According to r²SCAN, Pd3Se2 (Cmcm) has an imaginary dielectric function ε2 (interband only) at 0.5 eV of 69, an imaginary dielectric function ε2 (interband only) at 0.75 eV of 52, an imaginary dielectric function ε2 (interband only) at 1 eV of 41, an imaginary dielectric function ε2 (interband only) at 1.25 eV of 33, an imaginary dielectric function ε2 (interband only) at 1.5 eV of 25 and an imaginary dielectric function ε2 (interband only) at 2 eV of 11.
At the r2SCAN+rVV10 level, KCr5Te6Se2 (C2/m) shows a Se atomic magnetic moment μ(Se) of -0.15 μB.
At the r2SCAN+U level, BaLaNiNbO6 (P1) shows a Neel temperature of 21 K, a MFA critical temperature Tc of 27 K, a Weiss constant θ of -29 K, a spin-wave bandwidth of 7.5 meV, a largest spin-wave velocity of 5.5 km/s and a lowest magnon velocity of 4.1 km/s.
At the r2SCAN+rVV10 shifted to the HSE06 gap level, RbPd2Se3 (R-3m) shows a calculated absorption edge offset above Eg of 0.03 eV, a direct absorption edge (α = 10 μm⁻¹) of 1.67 eV, an optical absorption coefficient for vertical transitions at a wavelength of 589 nm of 30 per μm and an ideal solar conversion efficiency of a 0.5 micron thick PV cell without phonon-assisted absorption of 32.1 %.